Computed values

According to PET-OMat-S (machine-learned potential), a neutral Se-on-Ni antisite in NiSe (R3m) (30-atom cell, Se-rich) has an energy of formation of 1.53 eV. At the PBE level, a neutral Te monovacancy in MgTe (magnesium telluride) (No. 181) (Mg-rich case, periodic cell with 24 atoms) shows an energy of formation of 1.83 eV. At the revPBE level, a neutral Ti monovacancy (site 1 of 2) in N$_8$SiTi$_5$ (No. 82) (28-atom supercell, elemental reference states) (remark: doubtful: it includes the strain energy of another functional's geometry) shows an energy of formation of 10.21 eV. At the PBE level, a neutral O monovacancy (site 2 of 3) in F$_5$Fe$_4$O$_3$ (No. 38) (24-atom supercell, elemental reference states) shows an energy of formation of 3.17 eV. According to r2SCAN, a neutral Pd vacancy in half-Heusler HfPdSn (F-43m) (24-atom cell, from the pure elements) has an energy of formation of 3.05 eV. At the SevenNet-l3i5 (machine-learned potential) level, a neutral P monovacancy (next to 3 Al and 1 Ga) in AlGaP$_2$ (No. 160) (28-atom supercell, elemental reference states) shows an energy of formation of 3.72 eV. At the r2SCAN level, neutral Cd on the Zn site in CdO$_6$Si$_2$Zn (No. 146) (40-atom supercell, elemental reference states) (remark: doubtful: it includes the strain energy of another functional's geometry) shows an energy of formation of 0.79 eV. At the PET-OMat-S (machine-learned potential) level, a neutral Mo-on-W antisite (site 1 of 2) in NbW2MoS8 (P3m1) (36-atom cell, from the pure elements) (remark: doubtful: it includes the strain energy of another functional's geometry) shows an energy of formation of -0.20 eV. According to PBEsol, a neutral W monovacancy in N$_2$TaW (No. 187) (36-atom supercell, elemental reference states) has an energy of formation of -1.88 eV. At the MACE-MPA-0 (machine-learned potential) level, a neutral Ge interstitial in monoclinic indium germanate (33-atom supercell, elemental reference states) shows an energy of formation of 2.33 eV. At the PBE level, a neutral Au monovacancy (site 4 of 4) in AgAu$_3$ (No. 166) (Au-rich case, periodic cell with 32 atoms) (remark: doubtful: it includes the strain energy of another functional's geometry) shows an energy of formation of 0.38 eV. At the PBEsol level, a neutral Ge monovacancy in Ge$_3$V (No. 223) (Ge-rich case, periodic cell with 32 atoms) (remark: doubtful) shows an energy of formation of -0.34 eV. According to LDA, a neutral Ga monovacancy in Al$_2$AsGaP$_2$ (No. 156) (24-atom supercell, elemental reference states) (remark: doubtful) has an energy of formation of 3.45 eV. At the PW91 level, a neutral Ge-on-Si antisite (next to 4 Si) in SiGe (P-3m1) (under -1.2% of biaxial strain in the (0001) plane, 32-atom cell, Si-rich) shows an energy of formation of -0.03 eV. At the PBE level, a neutral Ga monovacancy in GaIn$_2$Sb$_3$ (No. 156) (24-atom supercell, elemental reference states) shows an energy of formation of 2.10 eV. At the MACE-MPA-0+D3(BJ) (machine-learned potential) level, a neutral O monovacancy (next to 3 Sn) in O$_8$SiSn$_3$ (No. 148) (24-atom supercell, elemental reference states) shows an energy of formation of 3.52 eV. According to r2SCAN+rVV10, neutral Ge on the Te site in a sheet of Ge$_4$S$_2$SeTe (32-atom supercell, elemental reference states) (remark: doubtful: it includes the strain energy of another functional's geometry) has an energy of formation of 1.96 eV. According to r2SCAN, a neutral Cd monovacancy in CdHg$_3$Te$_4$ (No. 215) (32-atom supercell, elemental reference states) (remark: doubtful) has an energy of formation of 2.12 eV. At the r2SCAN level, a neutral Ga vacancy (site 2 of 2) in beta-Ga2Se3 (Cc) (30-atom cell, Se-rich) shows an energy of formation of 1.49 eV. At the PBEsol level, a neutral H interstitial in N$_5$Ti$_3$Zr$_2$ (No. 166) (40-atom supercell, elemental reference states) shows an energy of formation of 1.68 eV. According to rev-vdW-DF2, a neutral Ga monovacancy in GaN$_4$Sc$_3$ (No. 123) (32-atom supercell, elemental reference states) (remark: doubtful: it includes the strain energy of another functional's geometry) has an energy of formation of 4.43 eV. At the PBEsol level, a neutral Ti vacancy in HfTiO4 (I-4m2) (30-atom cell, from the pure elements) shows an energy of formation of 15.75 eV. According to PBEsol, a neutral Ta interstitial in LaYTa2O8 (P2) (24-atom cell, from the pure elements) has an energy of formation of 4.37 eV. At the LDA level, a neutral In monovacancy (11-fold site) in BiIn$_2$ (No. 194) (In-rich case, periodic cell with 36 atoms) shows an energy of formation of 0.50 eV.